Crystal; Space group; System; experiment; Theory; Remark; Result
ZnIn₂SnSb₄; I4̄2m; -; -; r2SCANh; -; energy of formation -0.20 eV/atom
Ba₄Ti₆O₁₃N; Fmm2; temperature: 1300, phases: crystal; -; r²SCAN; -; volume of the crystal at 1300 K, by ab initio dynamics 13.49 Å³ per atom
Fe₃GaSi₂(213̄0) surface; P6/mmm; -; -; r²SCAN; -; surface energy 2.06 J/m2
lithium tetraselenophosphate(110) surface; Pmn2₁; -; -; r²SCAN; -; ionization energy 5.77 eV
barium borate; R3̄; -; -; HSE; -; calculated least direct gap 6.41 eV
K3Y15Sn4Se14; P-1; -; -; r²SCAN; -; calculated band gap 0.00 eV
Ca3SiO5; P4/ncc; -; Ca3SiO5 (phase not stated): formation enthalpy -2881 kJ/mol (298 K); r²SCAN; -; energy of formation -3.29 eV/atom
NaLi3MoO5; P-1; -; -; r2SCAN+U; -; net moment 0.00 μB/atom
Ba₃PtN; Cmcm; -; -; r²SCAN; -; "density 6.58 g/cm³; energy above competing phases 172 meV/atom; cohesive energy 3.86 eV/atom; states at Fermi level 0.54 per eV per atom"
PdPt₄Au; C2/m; -; -; r²SCAN; the magnetic order is undecided; "largest atomic moment 0.24 μB; magnetisation 0.12 T; size of the spin polarisation at Fermi level 15 %; lead of parallel spins over the best other order 0.0 meV per magnetic atom"
Lu2CdSe4; Pnma; (110) surface; -; r2SCAN+rVV10; -; surface energy 0.77 J/m2
chalcopyrite BeSnAs₂; I4̄2d; -; -; HSE; -; calculated least direct gap 1.51 eV
MnBe₂P₂; P3̄m1; -; -; r2SCANh; -; "calculated least direct gap 1.90 eV; density 3.21 g/cm³; energy above competing phases -53 meV/atom"
VRe₄B₃(101) surface; I4/mcm; -; -; GGA-PBEsol; -; work function 4.89 eV
Th5Be4Ga2Ge2Si3; P3m1; -; -; r²SCAN; -; bulk modulus 104 GPa
Ca₃GeSe₃S; R3m; -; -; r2SCAN+rVV10; -; net moment 0.00 μB/atom
ThW₆S₈(112̄0) surface; R3̄; -; -; r²SCAN; -; ionization energy 5.09 eV
Al₂SbP; I4̄2d; -; -; r²SCAN; -; bulk modulus 71 GPa
SmAgS₂; Pnma; -; -; r²SCAN; 4f levels left out; calculated band gap 2.55 eV
Ni5InS2; I4/mmm; (001) surface; -; learned potential, on a structure that it relaxed and DFT didn't; -; adsorption energy of CO by a learned potential, on a structure that it relaxed and DFT didn't -0.14 eV
CoV₃N₄; P6₃/mmc; -; -; r²SCAN; -; "shear modulus 209 GPa; Young's modulus 509 GPa"
Ta₁₀NbPd; P4/mmm; -; -; r²SCAN; -; resistivity at 300 K of a square wire 8 nm wide in r2SCAN 27.6 μΩ cm
Zr₂TiVN₄; R3̄m; -; -; r²SCAN; -; "density 6.50 g/cm³; cohesive energy 6.72 eV/atom; states at Fermi level 0.285 per eV per atom"
InGaTa₄Te₄; Pbam; -; -; r²SCAN; -; volume 27.1 Å³/atom